Simulation summary

Zn2Al (Immm); PBEsol; compression modulus: 86 GPa
MgTe (P42/mnm), +1% uniaxial strain along [100]; TASK; onset energy of strong light absorption (abs. coeff. 10/μm): 5.333 eV; reflectance at 589 nm: 11.40 %; RI at 589 nm: 2.020; absorption index k at 589 nm: 0.000; RI at 193 nm: 2.862; absorption index k at 193 nm: 1.852